Calculated properties

Calculations on V₅NiRh₄ (space group No. 47) with r2SCAN meta-GGA yield a D(EF) of 0.85 per eV per atom.

Calculations on Pd₅TlP (space group No. 123) with r2SCAN meta-GGA yield a distance between the nearest palladium and phosphorus atoms of 2.42 angstrom and a distance between the nearest palladium and thallium atoms of 2.80 angstrom.

With r2SCAN+rVV10 shifted to the HSE06 gap, we obtain for C₈H₁₄Cl₂N₂O₂Pd (space group No. 2) an absorption threshold for vertical transitions at α = 1 μm⁻¹ of 4.18 eV, a theoretical onset–gap separation (E_onset − E_gap) of 0.08 eV, an absorption threshold for vertical transitions at α = 10 μm⁻¹ of 5.18 eV, a direct absorption coefficient at 589 nm of 0.00 per μm and an ideal solar cell efficiency for a 0.5 μm thick absorber with direct absorption only of 0.0 %.

Calculations on YZrGe (space group No. 139) with r2SCAN meta-GGA yield a site-resolved magnetic moment (Y) of 0.19 μ_B, a site-resolved magnetic moment (Zr) of 0.18 μ_B and a site-resolved magnetic moment (Ge) of -0.04 μ_B.

With r2SCAN+U, we obtain for Rb₃PbNp₂O₉ (space group No. 164) a magnetization M of 0.00 μB/atom.

Calculations on NaBa₃SbS₆ (space group No. 167) with r2SCAN+rVV10 yield a Vzz at the S nucleus of 14.1 ×10²¹ V/m², an asymmetry parameter η of the S EFG tensor of 0.10, a size of the S NMR quadrupolar coupling CQ of 23.6 MHz and a highest nuclear quadrupole resonance frequency of sulfur of 11.8 MHz.

With r2SCAN meta-GGA, we obtain for URhGa₅ (space group No. 123) a theoretical Eg of 0.00 eV.

Calculations on ScRu₆Ga₅ (space group No. 65) with r2SCAN meta-GGA yield a ħω_p of 4.78 eV, an rms Fermi velocity ⟨v_F²⟩^(1/2) of 3.94 ×10⁵ m/s, a figure of merit ρ0λ of 9.61 ×10⁻¹⁶ Ω m², a min. plasma freq. of 4.41 eV, a ħω_p (max) of 4.97 eV and a resistivity–mean free path product along the best axis of 8.79 ×10⁻¹⁶ Ω m².

With r2SCAN meta-GGA, we obtain for LiAgPdF₅ (space group No. 15) an E_f of -1.84 eV atom⁻¹.

Calculations on Hf₃CoGe₃ (space group No. 12) with r2SCAN meta-GGA yield a Hf 5d partial density of states at the Fermi level per eV per Hf atom of 0.51, a Co 3d partial density of states at the Fermi level per eV per Co atom of 0.75, a Ge 4s partial density of states at the Fermi level per eV per Ge atom of 0.009 and a Ge 4p partial density of states at the Fermi level per eV per Ge atom of 0.11.

With r2SCAN meta-GGA, we obtain for La₄Ru₂In (space group No. 1) a per-atom electron population of the occupied In(5s) states of 1.2, an indium 5s band centre (filled states only, Fermi level at zero) of -5.58 eV, a per-atom electron population of the occupied In(5p) states of 2.2 and an indium 5p band centre (filled states only, Fermi level at zero) of -1.53 eV.

With r2SCAN meta-GGA, we obtain for Mg2In (space group Pmmn) a G of 19.7 GPa, a Young modulus of 51.7 GPa, a Poisson's ratio ν of 0.31, a theoretical density of 3.99 g/cc, a bulk modulus under hydrostatic loading of 45.6 GPa and a universal anisotropy index A^U of 0.30.